Computed values

Rh2BaSi2 (P2_1/c), (010) surface plane, 6.6 Å film by r²SCAN → ⟨d_NN⟩ 2.487 Å, film thickness t from the outermost nuclear positions 5.462 Å, shortest interatomic contact 2.250 Å
Hf4C3 (R-3m), (11-20) surface, 4.9 Å film by r²SCAN → ⟨d_NN⟩ 2.182 Å, film thickness t from the outermost nuclear positions 3.155 Å, shortest interatomic contact 2.105 Å
PbInBa2P (P2_1/m), (010) surface plane, 4.7 Å film by r²SCAN → ⟨d_NN⟩ 2.852 Å, film thickness t from the outermost nuclear positions 3.479 Å, shortest interatomic contact 2.522 Å
Pd7Rh2 (P-31m), (10-10) surface plane, 4.1 Å film by r²SCAN → ⟨d_NN⟩ 2.603 Å, film thickness t from the outermost nuclear positions 2.663 Å, shortest interatomic contact 2.379 Å
Zn2Cd3SeTe4 (Imm2), (010) surface plane, 6.6 Å film by HSE → ⟨d_NN⟩ 2.660 Å, film thickness t from the outermost nuclear positions 4.989 Å, shortest interatomic contact 2.497 Å
Al2Ru3Mo (P4/mmm), (110) surface plane, 8.4 Å film by r²SCAN → ⟨d_NN⟩ 2.551 Å, film thickness t from the outermost nuclear positions 6.605 Å, shortest interatomic contact 2.461 Å
SnTl2HgI4 (C2/m), (010) surface plane, 9.3 Å film by HSE → ⟨d_NN⟩ 3.170 Å, film thickness t from the outermost nuclear positions 7.404 Å, shortest interatomic contact 2.923 Å
Cu4Ti3Si2 (P-62m), (10-10) surface plane, 20.9 Å film by r²SCAN → ⟨d_NN⟩ 2.399 Å, film thickness t from the outermost nuclear positions 19.67 Å, shortest interatomic contact 2.302 Å
CuCaSb (P6_3/mmc), (11-20) surface plane, 6.6 Å film by r²SCAN → ⟨d_NN⟩ 2.693 Å, film thickness t from the outermost nuclear positions 4.808 Å, shortest interatomic contact 2.476 Å
GaZn4Au (P4/mmm), (110) surface plane, 7.3 Å film by r²SCAN → ⟨d_NN⟩ 2.589 Å, film thickness t from the outermost nuclear positions 5.099 Å, shortest interatomic contact 2.546 Å
Al3In2P5 (R3m), (11-20) surface plane, 6.0 Å film by GGA-PBEsol → ⟨d_NN⟩ 2.395 Å, film thickness t from the outermost nuclear positions 4.694 Å, shortest interatomic contact 2.319 Å
Bi2SSe2 (Pnma), (001) surface plane, 11.5 Å film by HSE → ⟨d_NN⟩ 2.657 Å, film thickness t from the outermost nuclear positions 10.64 Å, shortest interatomic contact 2.543 Å
Cd2Tl3I7 (Pbam), (010) surface plane, 22.1 Å film by GGA-PBEsol → ⟨d_NN⟩ 3.002 Å, film thickness t from the outermost nuclear positions 20.51 Å, shortest interatomic contact 2.742 Å
In6Pd2Rh (P-3m1), (11-20) surface plane, 8.9 Å film by r²SCAN → ⟨d_NN⟩ 2.700 Å, film thickness t from the outermost nuclear positions 6.905 Å, shortest interatomic contact 2.674 Å
AlTa (P6_3/mmc), (11-20) surface plane, 8.7 Å film by r²SCAN → ⟨d_NN⟩ 2.763 Å, film thickness t from the outermost nuclear positions 6.983 Å, shortest interatomic contact 2.739 Å
BiZnFr, film, in (11-20) orientation,, about 9 Å thick, with Sb for the outermost Bi by GGA-PBEsol → ⟨d_NN⟩ 2.935 Å, vertical distance between the top and bottom atoms 7.612 Å, substituent–host NN distance in the slab 2.492 Å
Ni2YLa2B2N3 (I4/mmm), (100) surface plane, 3.6 Å film by r²SCAN → ⟨d_NN⟩ 1.898 Å, film thickness t from the outermost nuclear positions 1.974 Å, shortest interatomic contact 1.424 Å
Sc2Sb (P4/nmm), (101) surface plane, 7.3 Å film by r²SCAN → ⟨d_NN⟩ 2.853 Å, film thickness t from the outermost nuclear positions 5.636 Å, shortest interatomic contact 2.738 Å
V8Pt, (101) film, about 11 Å thick ({310} on the underlying cubic axes), with Nb for the outermost V by GGA-PBEsol → ⟨d_NN⟩ 2.517 Å, vertical distance between the top and bottom atoms 10.45 Å, substituent–host NN distance in the slab 2.480 Å
Cu4Mg2Ca (I4/mmm), (100) surface plane, 13.1 Å film by r²SCAN → ⟨d_NN⟩ 2.544 Å, film thickness t from the outermost nuclear positions 11.98 Å, shortest interatomic contact 2.338 Å
Na2KSb, film, in (110) orientation,, about 8 Å thick, with Ag for the outermost Na by GGA-PBEsol → ⟨d_NN⟩ 3.095 Å, vertical distance between the top and bottom atoms 6.251 Å, substituent–host NN distance in the slab 2.966 Å
Bi2AgS3Cl (P2_1/m), (010) surface plane, 6.0 Å film by GGA-PBEsol → ⟨d_NN⟩ 2.533 Å, film thickness t from the outermost nuclear positions 6.382 Å, shortest interatomic contact 2.393 Å
ZnTl2F4 (I4/mmm), (001) surface plane, 20.7 Å film by HSE → ⟨d_NN⟩ 2.283 Å, film thickness t from the outermost nuclear positions 18.45 Å, shortest interatomic contact 1.977 Å
V7Ge (I4/mmm), (100) surface, 4.2 Å film by r²SCAN → ⟨d_NN⟩ 2.304 Å, film thickness t from the outermost nuclear positions 2.527 Å, shortest interatomic contact 2.255 Å